Formula, Symmetry, System, Functional, Result
GaN (gallium mononitride), -, "beryllium–manganese complex (Be_i–Mn_Ga), charge +2, Cs symmetry, local vibrational mode: the highest of 7", DFT (r2SCAN), kinetic energy distribution (KED) fraction for the Be atom in the defect 0.71; squared amplitude of the normalised mass-weighted eigenvector on one N atom at a distance of 1.64 Å from the defect Be 0.17; squared amplitude of the normalised mass-weighted eigenvector on one N atom at a distance of 1.68 Å from the defect Be 0.03; inclination to the c axis of the motion of the beryllium atom in the defect 90 °
4H-carborundum, -, "nitrogen–nitrogen complex (N_i–N_C), 4H polytype, charge +1, Cs symmetry, local vibrational mode: the 2nd highest of 5", DFT (r2SCAN), "E_kin(atom)/E_kin(mode) for the defect N nearest to C 0.75; squared amplitude of the normalized mass-weighted eigenvector on a Si atom 1.67 Å from the defect N 0.15; squared amplitude of the normalized mass-weighted eigenvector on a Si atom 1.72 Å from the defect N 0.06; polar angle of the atomic motion, measured from c, for the defect N with the shortest N–C distance 36 °"
zinc-blende InP, F-43m, "C on P's site next to a vacancy of P, charge +2, Cs symmetry, local vibrational mode: the 2nd highest of 3", DFT (r2SCAN), kinetic energy distribution (KED) fraction for the C atom in the defect 0.95; fraction of the mode's kinetic energy on an In atom 2.23 Å from the defect's C (larger fraction of 2 such atoms) 0.02; proportion of the vibrational mode's kinetic energy carried by an In neighbour 2.23 Å away from the C of the defect (lesser share of 2 such neighbours) 0.02; displacement angle θ relative to ⟨110⟩ (defect C) 0 °